Simulation summary

- Cu3AgAu4 (space group Pmma): r2SCAN density of states at the Fermi level with spin-orbit coupling 0.26 per eV per atom
- Ba3BiFe2O9 (space group P-3m1): r2SCAN+U density of states at the Fermi level with spin-orbit coupling 0.07 per eV per atom
- SnSbSe4 (space group P2/m, no. 10): r2SCAN+rVV10 density of states at the Fermi level with spin-orbit coupling 0.37 per eV per atom
- Sb2Te (space group Cmcm, no. 63): r2SCAN+rVV10 density of states at the Fermi level with spin-orbit coupling 0.48 per eV per atom
- Sc3AuZn8 (space group R3m): r2SCAN density of states at the Fermi level with spin-orbit coupling 0.45 per eV per atom
- ordered Ta0.5Nb0.5B (space group Amm2, no. 38): r2SCAN density of states at the Fermi level with spin-orbit coupling 0.21 per eV per atom, cohesive energy including spin-orbit coupling 7.43 eV per atom
- ScMgPt2 (space group P4/mmm): r2SCAN density of states at the Fermi level with spin-orbit coupling 0.30 per eV per atom, cohesive energy including spin-orbit coupling 5.11 eV per atom
- Hf5MoIn2 (space group I4/mmm, no. 139): r2SCAN density of states at the Fermi level with spin-orbit coupling 0.66 per eV per atom
- Ag2AuSiSe4 (space group I-42m): r2SCAN+rVV10 density of states at the Fermi level with spin-orbit coupling 0.83 per eV per atom
- ScHf3Si4 (space group Pm, no. 6): r2SCAN density of states at the Fermi level with spin-orbit coupling 0.41 per eV per atom, cohesive energy including spin-orbit coupling 5.93 eV per atom
- Pd6In5Sn (space group Cmmm, no. 65): r2SCAN density of states at the Fermi level with spin-orbit coupling 0.32 per eV per atom
- Y3Ir5B2 (space group P4/mbm, no. 127): r2SCAN density of states at the Fermi level with spin-orbit coupling 0.24 per eV per atom, cohesive energy including spin-orbit coupling 6.43 eV per atom